Co2Pt (#62) was studied in r2SCAN, where its elastic shear modulus equals 96 GPa and its E-modulus equals 251 GPa.